Calculated properties

tetragonal HfPtAu [I4mm]
functional: r2SCAN
lightness (L*): 68
a* coordinate in CIELAB color space: -2
CIELAB b* (+ yellow, − blue): -8
C*ab: 8

Ca3Ga2Ge2 [C2/m]
functional: r2SCAN
lightness (L*): 72
a* coordinate in CIELAB color space: 6
CIELAB b* (+ yellow, − blue): -3
C*ab: 6